Simulation summary

| Compound | Symmetry | System | Method | Remark | Result |
|---|---|---|---|---|---|
| In6S3Se2Te | P3m1 | -3% strain along the [11-20] axis, no transverse cell relaxation | PBEsol+D3(BJ) | - | calculated energy band gap 0.00 eV |
| AsCdGeP | Pc | - | hybrid DFT (HSE06) | - | calculated energy band gap 1.12 eV |
| YTa4Mn5 intermetallic | P4/mmm | - | DFT (PBEsol) | - | volume per atom 14.7 Å3/atom |
| ordered HfSe1.75Te0.25 | P3m1 | - | MACE-MPA-0 (machine-learned potential) | doubtful: it includes the strain energy of another functional's geometry | formation energy -1.28 eV per atom |